DFT results

Crystal	Symmetry	Case	Method	Remark	Result
a-Al$_{2}$O$_{3}$ slab with 7.2 surface OH per nm²	-	reaction O-H* + AlMe3 → O-AlMe2* + CH4 (AlMe3 = trimethylaluminium) at a full inhibitor layer of aniline (bound by aniline + OH* → C6H6N* + H2O; 4.5 per nm²), 1.11 nm² supercell, gas pressure 10 Pa	transition-state theory on HSE06-D3(BJ)//r²SCAN+rVV10	not checked against measurements; one patch of a glass that a learned potential made; the slab has a lower form; with estimated vibrations	log10 of the net rate per site in s⁻¹, ignoring competing reactions (150 °C) -11.3; log10 of the net rate per site in s⁻¹, ignoring competing reactions (250 °C) -9.8; log10 of the net rate per site in s⁻¹, ignoring competing reactions (350 °C) -8.8
Cu	#225	substitutional Si	r²SCAN + defect scattering theory	-	residual resistivity in the dilute limit 3.35 μΩ cm per at.%
[FeI(H$_{2}$O)$_{5}$]2+ cation in aqueous media	-	sextet state, octahedral geometry	ωB97M-V/SMD//B3LYP-D4 with no outer waters	-	HOMO energy -9.710 eV; LUMO energy (may be a diffuse state) -2.451 eV; continuum solvation energy -976.6 kJ/mol; dipole moment (about the center of mass) 24.44 D
methylated a-SiO$_{2}$ slab modeling SiOCH, bearing 2.8 Si-CH$_{3}$ groups and 1.4 OH groups per nm²	-	FC6H4NH2 adsorbed, in-plane cell area 1.45 nm²	r²SCAN+rVV10	not checked against measurements; one patch of a glass that a learned potential made; the slab may have a lower form	molecular adsorption energy (negative if bound) -0.94 eV
SiCH2CHCH2 adsorbed on Ni/Si-terminated NiSi(111)	-	-	rev-vdW-DF2	a pose that displaces a surface atom is lower	shortest bond from adsorbate C to surface Si 1.94 Å; shortest bond from adsorbate Si to surface Si 2.33 Å; shortest bond from adsorbate Si to surface Ni 2.37 Å; C-H bond length within the adsorbate 1.10 Å; longest C-C bond length within the adsorbate 1.55 Å; C-Si bond length within the adsorbate 1.90 Å
two-atom system of uncharged V and Re in free space	-	ΔE = E$_{pair}$ − ΣE_atom, lowest electronic state identified	scalar-relativistic ωB97M-V	not checked against measurements; lacks spin-orbit coupling, which matters here	interaction energy (1 Å apart) 123.3 eV; interaction energy (1.1 Å apart) 71.10 eV; interaction energy (1.2 Å apart) 39.80 eV; interaction energy (1.3 Å apart) 21.06 eV; interaction energy (1.4 Å apart) 10.14 eV; interaction energy (1.5 Å apart) 4.085 eV
a-HfO$_{2}$ slab with 6.7 surface OH per nm²	-	reaction Ru(tmm)(CO)3 → Ru(tmm)(CO)2* + CO (Ru(tmm)(CO)3 = tricarbonyl(trimethylenemethane)ruthenium), in-plane cell area 1.19 nm²	ωB97M-V//r²SCAN+rVV10	r2SCAN+rVV10 missed its lab check on barriers; one patch of a glass that a learned potential made	activation barrier (from the adsorbed state) 1.64 eV; transition-state energy (relative to the separated reactants) 0.71 eV
two-atom system of uncharged Be and W in free space	-	lowest electronic state found, unrestricted calculation	scalar-relativistic r²SCAN	-	expectation value of S² (1.6 Å apart) 2.14; expectation value of S² (1.8 Å apart) 12.01; expectation value of S² (2 Å apart) 12.01; expectation value of S² (2.2 Å apart) 12.02
CaMgSi$_{2}$O$_{6}$ (amorphous)	-	reaction Ca-O + H2O → Ca-OH + H-O of one molecule with one Ca-O bond, at one 2.24 Å bond picked for a low transition state, with the attacked Ca bonded to 5 O, and the leaving O to 1 Si, 1 Mg and 1 Ca at angles of 99° and 107° to the bond	rev-vdW-DF2 on r²SCAN+rVV10 geometries	barely checked against measurements; a learned potential made the glass; other bonds change too; probably about 0.2 eV too low, to judge by coupled cluster on molecules; the search is unsure in glasses with a metal; the attacked bond doesn't fully break	transition-state energy (relative to the free gas and the empty glass) -0.33 eV; activation barrier (from the molecule's lowest state beside the bond) 0.24 eV
amorphous WO$_{3}$ with 4.1 OH/nm² (model of the native oxide on W)	-	reaction O-H* + Ru(PhEt)(Et-chd) → O-Ru(PhEt)(Et-chd·H)* (Ru(PhEt)(Et-chd) = (1-ethyl-1,4-cyclohexadiene)(ethylbenzene)ruthenium), in-plane cell area 1.46 nm²	r²SCAN+rVV10	not checked against measurements; one patch of a glass that a learned potential made	reaction energy (from the separated reactants to the adsorbed products) -1.60 eV
polar orthorhombic (Pca21) HfO2 with Sc on 12.5% of the cation sites and Ta on 12.5% of the cation sites	-	stress-free, one quasi-random Hf24Sc4Ta4O64 cell, single domain, axis 1 the long one and 3 along the polarization as counted from fluorite	DFT (PBEsol)	not checked against measurements	elastic constant C44 88 GPa; elastic constant C55 88 GPa; elastic constant C66 129 GPa
a-InGaZnO$_{4}$ (cooling rate 270 K/ps)	-	O atom (bonded to 1 In, 1 Ga and 1 Zn; 3.64 Å from the defect) at interstitial H (charge -1; as a hydroxyl; nearest metals Ga at 2.4 Å, In at 2.6 Å, In at 2.6 Å, Zn at 3.0 Å and Ga at 3.2 Å)	r2SCAN meta-GGA	not checked against measurements; a learned potential made the glass; it may ionize in a larger cell; metals trap two of the electrons, and in HSE06 such forms are almost never as stable as charge +1; includes a lasting rearrangement of the glass; without the cell's charged background, about 0.2 eV higher per unit of positive charge; with the core hole its sign may differ	initial-state O 1s binding-energy shift (relative to its element's mean in the defect-free film) 0.19 eV; initial-state O 1s binding-energy shift (relative to the same atom without the defect) 0.35 eV
loss of one O atom from adsorbed CCHCHC(C)O to the Ir(211) surface, leaving CCHCHCC* and O*	-	-	rev-vdW-DF2	not checked against measurements	reaction energy (each species adsorbed separately) -0.21 eV
LuNiAl$_{4}$	#63	r²SCAN geometry, a < c < b setting	LAK	-	mean Fermi velocity 6.93 ×10⁵ m/s
titanium at the coincidence-lattice interface of copper (111) with the (0001) face of β-phase Si$_{3}$N$_{4}$	-	areal solute density 1/0.50 nm⁻², commensurate 9:1 surface cells, θ = 0°, ε(Si$_{3}$N$_{4}$) = -0.3%, -0.3%	r2SCAN meta-GGA	not checked against measurements; an idealized interface, with no sites tried inside the Si3N4	segregation energy from a substitutional site in bulk Cu (negative if bound) (most stable site) -0.85 eV
gas-phase reaction Al(CH3CH(CH2)CH3)Br2 → Al(CH3)Br2 + CH3CHCH2	-	-	transition-state theory on ωB97M-V//PBE0-D3(BJ) with Lindemann falloff	this method missed its lab check on main-group rates	log10 of the rate constant in s⁻¹ (300 °C, in 100 Pa of N2) -1.0
Si(100)-(2×1):H with one H per dimer atom	-	reaction Ru(tmm)(CO)3 → Ru(tmm)(CO)2* + CO (Ru(tmm)(CO)3 = tricarbonyl(trimethylenemethane)ruthenium) at a full inhibitor layer of butylphosphonic acid (bound by BuPO3H2 + H* → PC4H10O3* + H2; 5.1 per nm²), 1.18 nm² supercell, gas pressure 10 Pa	transition-state theory on optB88-vdW//r²SCAN+rVV10	not checked against measurements; a surface atom is drawn up, over an unknown barrier; from a constrained structure, not a true saddle; its electronic state is in doubt; other bonds change too; the final products' energy is unknown; with estimated vibrations	log10 of the net rate per site in s⁻¹, ignoring competing reactions (150 °C) -55.0; log10 of the net rate per site in s⁻¹, ignoring competing reactions (250 °C) -44.4; log10 of the net rate per site in s⁻¹, ignoring competing reactions (350 °C) -37.1
amorphous Al2O3 between TaN(001) electrodes with 4.8 more O per nm²	-	N atom (bonded to 5 Ta at 2.17 to 2.32 Å; in the electrode's outer plane) in a stack	LAK ΔSCF on r²SCAN geometries	atoms' shifts narrowly missed their lab check; one small model of the interface; the stack has a lower, rebuilt form	core-level N 1s binding energy (from the Fermi level, calibrated to one measured line) 397.43 eV; core-level N 1s binding-energy shift (relative to the mean line inside the electrode) -0.68 eV
MeCHO adsorbed on bare RuO2(110)	-	coverage 0.85 per nm², intact	r²SCAN+rVV10	this method missed its lab check; the slab's magnetism is unchecked; the slab's magnetism is probably much exaggerated	adsorption energy (negative if bound) -1.83 eV
aqueous cleavage of the Ge-S bond of Ge(OH)3-SGeH3 (a cluster model of sulfur-passivated germanium) by HCl	-	microsolvated by 3 additional H2O, c(preassociated etchant) = 1 mol/L, associative path	ωB97M-V/SMD//B3LYP-D4	this method missed its lab check	gas-phase electronic part of the Gibbs energy barrier at 25 °C -79.9 kJ/mol; continuum solvation part of the Gibbs energy barrier at 25 °C 101.9 kJ/mol; zero-point part of the Gibbs energy barrier at 25 °C -0.2 kJ/mol; thermal enthalpy part of the Gibbs energy barrier at 25 °C 1.9 kJ/mol; entropic (-TΔS) part of the Gibbs energy barrier at 25 °C 50.8 kJ/mol
the gas-phase reaction Ru(CO)4(thf) → Ru(CO)4 + THF	-	thf: tetrahydrofuran	ωB97M-V//PBE0-D3(BJ) in PySCF	this method missed its lab check	bond dissociation enthalpy at 298 K 67.4 kJ/mol
W	#229	interstitial Cl diffusion, Cl$_{2}$ pressure of 1 bar, dilute limit assumed, compound phases excluded	r²SCAN+rVV10 + harmonic transition-state theory on rescaled r²SCAN geometries and vibrations	not checked against measurements	log10 of the permeability in atoms/(m s) (100 °C) -97.9; log10 of the permeability in atoms/(m s) (400 °C) -46.6; log10 of the permeability in atoms/(m s) (800 °C) -22.8
SiClN(C(CH3)(NCH(CH3)2))(CH(CH3)2) adsorbed on Ni-terminated δ-Ni2Si(100) (axes b < a < c)	-	-	rev-vdW-DF2	-	N-Si bond length within the adsorbate 1.82 Å; Si-Cl bond length within the adsorbate 2.13 Å
regular Ga-O bond near the interface of Al2O3 on GaN(0001)	-	0.1 Å into the amorphous Al2O3 from interface 1, the Ga face, (0001), of GaN against Al2O3, total charge 0, reaction: Ga-O + H2 → Ga-H + H-O	RPBE	one path at one site in one model; not checked against measurements	forward barrier 0.91 eV; reverse barrier 0.12 eV; reaction energy (final less initial state) 0.79 eV
pristine anatase TiO$_{2}$(101)	-	ordered monolayer of the phosphonic acid C11H25O4P (R-PO(OH)2 → RPO3H* + H*, R = 11-hydroxyundecyl, H* on a surface anion)	optB88-vdW on rev-vdW-DF2 geometries	not checked against measurements; a small difference, which magnifies errors; at one density or more, protons moved, so the layer isn't quite the equation's product	reaction energy per added molecule (on going from 3.45 to 5.17 per nm², negative if favourable) -3.0 eV
neutral In–As bond hydrolysis in In(OH)$_{2}$(H$_{2}$O)–AsH$_{2}$ (InAs cluster model) in water	-	+3 explicit H2O, pure H2O, hydrolysis	ωB97M-V/C-PCM//B3LYP-D4	this method missed its lab check; includes the metal's uptake of water; the metal may hold too few waters	Gibbs energy of the reactant complex relative to the separated reactants (25 °C) -11.4 kJ/mol; Gibbs energy of the first transition state relative to the separated reactants (H transfer, 25 °C) 102.6 kJ/mol; Gibbs energy of the intermediate relative to the separated reactants (with the bond whole and no new group other than water on the metal, 25 °C) 48.0 kJ/mol; Gibbs energy of the second transition state relative to the separated reactants (In-As breaks, 25 °C) 58.9 kJ/mol; Gibbs energy of the product complex relative to the separated reactants (25 °C) 53.7 kJ/mol
cuprite (Cu$_{2}$O)	-	Zn dopant on a Cu site, ground-state configuration in each charge state	HSE06 hybrid DFT	not checked against measurements	lowest principal value of the elastic dipole (positive if it expands the crystal) (charge -1, Fermi level at the valence band top) 2.6 eV; middle principal value of the elastic dipole (positive if it expands the crystal) (charge -1, Fermi level at the valence band top) 3.2 eV; highest principal value of the elastic dipole (positive if it expands the crystal) (charge -1, Fermi level at the valence band top) 4.4 eV
electron-impact ion-pair formation from gas-phase POBr$_{2}$ giving POBr⁺ and Br⁻	-	-	PBE0-D3(BJ)//ωB97X-D3(BJ)	not checked against measurements	thermochemical threshold energy at 0 K 8.62 eV
gaseous AuBr3	-	name: gold tribromide	binary-encounter-Bethe (BEB) theory on Hartree-Fock orbitals with an ωB97M-V threshold	not checked against measurements; its ionization threshold is unsure; Hartree-Fock's electronic state may differ from DFT's	total electron-impact ionization cross section at 70 eV 16.0 Å²; total electron-impact ionization cross section at 100 eV 15.3 Å²; total electron-impact ionization cross section at 200 eV 11.9 Å²; total electron-impact ionization cross section at 500 eV 6.92 Å²; total electron-impact ionization cross section at 1000 eV 4.18 Å²
slab of Pca2_1 HfO$_{2}$(001) in contact on both sides with the Si face of short-circuited NiSi$_{2}$(001) electrodes	-	8-cation-plane slab, NiSi$_{2}$ in the fluorite structure epitaxially strained to the slab, atomically abrupt contacts, no domain walls, zero of polarization at cubic fluorite	PBEsol with a finer k-mesh on r²SCAN+rVV10 geometries	the same calculation in r2SCAN+rVV10 missed its lab check; the electrode is strained by up to 6.7%; an electrode reconstructed; includes any change in the interface's bonding	change in the electron barrier on polarization switching (pointing away from the electrode minus toward it) 0.23 eV
gas-phase reaction In(iPr-fmd)3 + NH3 → In(NH2)(iPr-fmd)2 + HiPr-fmd	-	iPr-fmd: N,N'-diisopropylformamidinato	PBE0-D3(BJ)	not checked against measurements; the saddle lies below the separated products; the barrier from the reactants' complex may be much higher	activation enthalpy at 298 K (one step, from separated reactants) -8.2 kJ/mol; activation entropy at 298 K and 1 bar (one step, from separated reactants) -139 J/(mol K)
Y-doped wurtzite AlN with Y on 33.3% of cation sites	-	(0001)-oriented film at -2% biaxial strain, single Al$_{32}$Y$_{16}$N$_{48}$ special quasirandom structure	r²SCAN+rVV10	-	mean Bader charge of Al 2.48 e; mean Bader charge of Y 1.95 e; mean Bader charge of N -2.31 e